Calculated properties

TASK predicts that P on Si's site near the interface of SiO2 on Si(001) (Si side of interface 1, d = 3.7 Å) (remark: one site in one model; shallow levels aren't counted) has a defect charge stable across the Si bandgap of 1 e.